Computed values

At the DFT (r2SCAN) level, ThScSn (I4/mmm, No. 139) shows a density ρ of 7.83 g/cc, an E_hull (compound itself excluded from the hull) of 1 meV/atom, a cohesive energy (E_coh) of 5.01 eV/atom and a DOS(E_F) of 0.76 per eV per atom.